Simulation summary

Task: estimate the DD-r2SCAN result for a titanium-on-yttrium substitution (Ti<sub>Y</sub>) in bixbyite Y<sub>2</sub>O<sub>3</sub> (lowest-energy configuration for each charge state) (remark: not checked against measurements).
Answer: transition level above valence band (+1/0) 4.22 eV, pressure coefficient of the transition level's height above the valence band (+1/0) 30 meV/GPa and pressure coefficient of the transition level's depth below the conduction band (+1/0) -1 meV/GPa

Q: What does binary-encounter-Bethe (BEB) theory on Hartree-Fock orbitals with an ωB97M-V threshold give for gaseous InCp3 (name: tris(cyclopentadienyl)indium) (remark: not checked against measurements)?
A: The total electron-impact ionization cross section at 10 eV is 1.76 Å², the total electron-impact ionization cross section at 12 eV is 4.14 Å², the total electron-impact ionization cross section at 15 eV is 7.52 Å², the total electron-impact ionization cross section at 20 eV is 14.7 Å², the total electron-impact ionization cross section at 30 eV is 25.6 Å² and the total electron-impact ionization cross section at 50 eV is 34.8 Å².

Task: estimate the optB88-vdW on rev-vdW-DF2 geometries result for an ordered monolayer of the carboxylic acid C12H22O2 (R-COOH → RCOO* + ½ H2, R = undec-10-enyl) on pristine (111) facet of Pt (surface density 5 molecules per nm², 1 in each cell) (remark: not checked against measurements).
Answer: reaction energy per molecule (from the uncoated surface and the gas, negative if favourable) -1.48 eV

Q: What does PW6B95-D3(BJ)//ωB97X-D3(BJ) give for the reactant complex of the gas-phase reaction Ru(acac)2(CO) + SiH3NHSiH3 → RuH(N(SiH3)2)(acac)2(CO) (singlet; second reactant: a molecular model of an imide bridge; surface modeled: silicon nitride; acac: acetylacetonate) (remark: not checked against measurements)?
A: The enthalpy at 298 K relative to the separated reactants is -93.0 kJ/mol.

Task: estimate the G0W0@ωB97X-D3(BJ)//ωB97X-D3(BJ) result for gaseous SiMe2(NHMe) (name: dimethyl(methylamido)silicon) (remark: not checked against measurements).
Answer: binding energy of occupied level 7 (counted from the highest, with levels of like energy grouped) 13.7 eV, binding energy of occupied level 8 (counted from the highest, with levels of like energy grouped) 14.0 eV, binding energy of occupied level 9 (counted from the highest, with levels of like energy grouped) 14.5 eV, binding energy of occupied level 10 (counted from the highest, with levels of like energy grouped) 14.9 eV, binding energy of occupied level 11 (counted from the highest, with levels of like energy grouped) 15.5 eV and binding energy of occupied level 12 (counted from the highest, with levels of like energy grouped) 16.9 eV

Task: estimate the LAK on r2SCAN geometries result for an O atom (bonded to 1 In, 1 Ga and 1 Zn; to 1 In, 1 Ga and 2 Zn without the defect; 3.69 Å from the defect) at an O vacancy holding two H (charge +2; as one H on metal and a hydroxyl; the missing O was bonded to 3 In and 1 Ga; nearest metals In at 2.1 Å, In at 2.2 Å, Ga at 2.4 Å, In at 2.4 Å and Ga at 3.7 Å) in a-InGaZnO (In:Ga:Zn = 3:2:1) (remark: such values missed their lab check; a learned potential made the glass).
Answer: quadrupole coupling C_Q of ¹⁷O 4.15 MHz

Q: What does harmonic transition-state theory on RPBE//rev-vdW-DF2 give for HCOOH* dissociation to COOH* + H* on CO/Ir(211) with 9.1 CO species/nm² (surface cell area 1.09 nm²) (remark: any barrier to entering the layer is left out)?
A: The log10 of the reaction probability per collision from the gas (300 °C, if the layer doesn't block it) is -17.2.

Q: What does r2SCAN ΔSCF on r2SCAN+rVV10 geometries give for an O atom (bonded to O and Si of the surface) of adsorbed atomic O on hydroxylated α-quartz SiO<sub>2</sub>(10-10) with 7.6 vicinal silanol groups per nm² (θ = 0.76 nm⁻²) (remark: its lab check passed, but had no case like this; at best metastable, as a reacted form is lower; a bond of the surface opens)?
A: The initial-state part of the O 1s shift (relative to the substrate's own line) is 1.41 eV.

Task: estimate the r2SCAN+rVV10//rev-vdW-DF2 result for Mo(CH<sub>2</sub>CHCHCH<sub>2</sub>)<sub>3</sub>* dissociation to Mo(CH<sub>2</sub>CHCHCH<sub>2</sub>)<sub>2</sub>(CH<sub>2</sub>CHCHCH)* + H* on CH<sub>2</sub>CHCHCH<sub>2</sub>/Mo(110) with 1.7 CH<sub>2</sub>CHCHCH<sub>2</sub> species/nm² (surface cell area 1.75 nm²) (remark: the same calculation in rev-vdW-DF2 missed its lab check on clean surfaces' barriers; any barrier to entering the layer is left out).
Answer: energy of the transition state relative to the gas-phase reactant -4.22 eV

Task: estimate the LDA result for polar orthorhombic (Pca21) Hf0.5Zr0.5O2 with Zn on 3.12% of the cation sites and compensating vacancies on 1.56% of the O sites ((111) film at +2% biaxial strain, one quasi-random Zr16Hf15ZnO63 cell, single domain, axis 1 the long one and 3 along the polarization as counted from fluorite) (remark: not checked against measurements).
Answer: elastic constant C11 317 GPa, elastic constant C22 374 GPa, elastic constant C33 376 GPa, elastic constant C23 123 GPa, elastic constant C13 97 GPa and elastic constant C12 122 GPa

Task: estimate the LDA result for Ca/Si co-substituted AlN in the layered hexagonal phase, kept flat, with cation-site fractions of 16.7% and 16.7%, respectively (pinned to the wurtzite polymorph's (0001) surface mesh, biaxial in-plane strain of +3%, cation disorder from a single Al<sub>32</sub>Ca<sub>8</sub>Si<sub>8</sub>N<sub>48</sub> SQS) (remark: not checked against measurements).
Answer: energy relative to the wurtzite film 261.8 meV per formula unit

Q: What does HSE06 give for an aluminum vacancy defect adjacent to a nitrogen-on-oxygen substitution (Vac<sub>Al</sub>–N<sub>O</sub>) in theta-Al<sub>2</sub>O<sub>3</sub> (charge -1, spin 1/2, on the Al site with 4 O at a mean 1.77 Å and the O site with 3 Al at a mean 1.79 Å, about C1 symmetry, nucleus: O with 4 Al at 1.90 to 1.95 Å, 2.59 Å from the atom with the most spin) (remark: this charge is never the stable one)?
A: The principal ¹⁷O hyperfine value (smallest in size) is -5.62 MHz, the principal ¹⁷O hyperfine value (middle in size) is -5.67 MHz, the principal ¹⁷O hyperfine value (largest in size) is -15.8 MHz and the core-polarization part of the isotropic ¹⁷O hyperfine coupling is 2.34 MHz.

Task: estimate the r2SCAN+rVV10 result for an MFM capacitor of tetragonal (P4mm) PbZr<sub>0.5</sub>Ti<sub>0.5</sub>O<sub>3</sub> (001) with its Ni-terminated NiAl(001) top and bottom electrodes shorted (17 cation planes thick, ending in PbO, ordered alloy, CsCl-type NiAl strained to fit the film, abrupt single-domain model) (remark: not checked against measurements).
Answer: out-of-plane polarization in the film's middle as a share of the bulk's 94 %

Task: estimate the r2SCAN on r2SCAN+rVV10 geometries result for an O atom (in CH3O3S; bonded to S; accepting an H bond from O; one of 2 alike) of the adsorbed product of the step OH* + MeSO3H → O3SMe* + H2O on hydroxylated rutile SnO<sub>2</sub>(110) with 4.7 terminal and 4.7 bridging OH per nm² (θ = 0.78 nm⁻²) (remark: the product may have lower forms).
Answer: Bader charge of O (ground state) -1.35 e, Bader charge of O (with the core hole, counting its charge) -0.75 e, adsorbate's gain of Bader electrons with the core hole (which overstates the charge transfer) 0.14 and range of the initial-state O 1s shifts over the like atoms (highest less lowest) 0.21 eV

Q: What does r2SCAN ΔSCF give for a hafnium-on-gallium substitution adjacent to a beryllium-on-gallium substitution (Hf<sub>Ga</sub>–Be<sub>Ga</sub>) in β-Ga<sub>2</sub>O<sub>3</sub> (C2/m, no. 12) (charge 0, on the Ga site with 6 O at 1.94 to 2.08 Å and the Ga site with 4 O at 1.84 to 1.87 Å, atom: Hf with 6 O at 1.97 to 2.25 Å, part of the defect) (remark: such values missed their lab check, which had only other elements; the frozen core may make Hf's shifts 10 to 20% too large)?
A: The core-level Hf 4f binding-energy shift (relative to Hf on Ga's site at charge +1) is -0.47 eV, the initial-state part of the Hf 4f shift (relative to Hf on Ga's site at charge +1) is -0.47 eV and the final-state (screening) part of the Hf 4f shift (relative to Hf on Ga's site at charge +1) is 0.00 eV.

Q: What does r2SCAN give for a strontium-on-hafnium substitution adjacent to a carbon-on-oxygen substitution (Sr<sub>Hf</sub>–C<sub>O</sub>) in ferroelectric orthorhombic HfO<sub>2</sub> (q = -1, 3-coordinate O site, point group C1)?
A: The bond length C-O (at the defect) is 1.469 Å and the net spin moment is 1 μB.